Q: What does transition-state theory on r2SCAN+rVV10 give for the reaction O-H* + Hf(MeCp)2Me2 → O-Hf(MeCp)2Me* + CH4 (Hf(MeCp)2Me2 = dimethylbis(methylcyclopentadienyl)hafnium) at a full inhibitor layer of (dimethylamino)trimethylsilane (bound by SiMe3(NMe2) + H* → SiC3H9* + C2H7N; 2.5 per nm²) on a-HfO₂ slab with 6.7 surface OH per nm² (surface cell area 1.19 nm², p = 10 Pa) (remark: not checked against measurements; a surface atom is drawn up, over an unknown barrier; one patch of a glass that a learned potential made; with estimated vibrations)?
A: The Arrhenius activation energy for desorption of the gaseous product at 250 °C is 0.11 eV, the log10 of the prefactor of desorption of the gaseous product in s⁻¹ at 250 °C is 12.9 and the lg(k_des/s⁻¹) for gaseous product desorption, T = 250 °C is 11.8.

Task: estimate the r2SCAN+rVV10 result for triethylaluminium adsorbed on a full inhibitor layer of (dimethylamino)trimethylsilane (bound by SiMe3(NMe2) → SiC5H14N* + ½ H2; 1.9 per nm²) on clean Ru(0001) (A = 1.57 nm² per cell) (remark: not checked against measurements; the inhibitors move aside, over an unknown barrier).
Answer: molecular adsorption energy (negative if bound) -0.87 eV

Task: estimate the GGA-PBEsol result for O-deficient, Zn-doped monoclinic Hf₀.₅Zr₀.₅O₂ (P21/c), 9.38% of cation sites holding Zn and 4.69% of O sites empty for charge neutrality (stress-free, Zr₁₅Hf₁₄Zn₃O₆₁ SQS supercell, one configuration).
Answer: mean static k value at fixed strain 19.2, lowest principal low-frequency permittivity at constant strain, electronic plus ionic 16.7, middle eigenvalue of the static dielectric tensor at fixed strain 20.3 and highest principal static relative permittivity at constant strain 20.8

Task: estimate the HSE06 on r2SCAN geometries result for an In atom (neighbours O at 2.09, 2.15, 2.20, 2.28 and 2.35 Å; H at 1.97 Å; nearest metal In at 3.36 Å; 1.97 Å from the defect) at an O vacancy holding one H (charge +1; as H on metal; the missing O was bonded to 4 In; nearest metals In at 2.1 Å, In at 2.1 Å, In at 2.4 Å, In at 2.5 Å and In at 3.6 Å) in amorphous indium zinc oxide with an atomic In:Zn ratio of 1:1 (remark: such values missed their lab check, which had only other elements; a learned potential made the glass).
Answer: ¹¹⁵In nuclear quadrupole coupling constant (C_Q) 206 MHz and EFG asymmetry parameter η 0.76